Simulation summary

Calculations on a vacuum-separated Hf0.5Zr0.5O2 (100) slab containing 6 cation planes and constructed from the non-centrosymmetric orthorhombic structure (space group Pca2_1) (polar c axis, alternating Hf/Zr planes, 2 × (O → NH) per 26 Å² surface cell on each side) with r²SCAN+rVV10 (remark: not checked against measurements) yield a polar displacement in the film's middle as a share of the bulk's (along the bulk's direction) of 93 %, a polar displacement of the cations relative to the anions in the film's middle (in-plane magnitude) of 0.268 Å and a polar displacement of the cations relative to the anions in the film's middle (toward the positive face) of 0.006 Å. Calculations on free-standing wz-AlN(10-10) (bulk space group P6_3mc, thickness of 6 cation layers) (clean surface) with r²SCAN+rVV10 (remark: not checked against measurements) yield a polar displacement in the film's middle as a share of the bulk's (along the bulk's direction) of 100 %, a polar displacement of the cations relative to the anions in the film's middle (in-plane magnitude) of 0.590 Å and a polar displacement of the cations relative to the anions in the film's middle (out-of-plane magnitude) of 0.000 Å. Calculations on a vacuum-separated ZrO2 (011) slab containing 8 cation planes and constructed from the non-centrosymmetric orthorhombic structure (space group Pca2_1) (polarization along c, 1 OH⁻ adsorbed on the positive surface and 1 H⁺ on the negative surface per 38 Å² cell) with r²SCAN+rVV10 (remark: not checked against measurements) yield a polar displacement in the film's middle as a share of the bulk's (along the bulk's direction) of 107 %, a polar displacement of the cations relative to the anions in the film's middle (in-plane magnitude) of 0.218 Å and a polar displacement of the cations relative to the anions in the film's middle (toward the positive face) of 0.219 Å. Calculations on a vacuum-separated HfO2 (111) slab containing 5 cation planes and constructed from the non-centrosymmetric orthorhombic structure (space group Pca2_1) (in-plane lattice biaxially strained by +1.5%, c is the polar axis, negative face decorated with H⁺ and positive face with OH⁻, each at 1 per 46 Å²) with r²SCAN+rVV10 (remark: not checked against measurements) yield a polar displacement in the film's middle as a share of the bulk's (along the bulk's direction) of 105 %, a polar displacement of the cations relative to the anions in the film's middle (in-plane magnitude) of 0.231 Å and a polar displacement of the cations relative to the anions in the film's middle (toward the positive face) of 0.173 Å.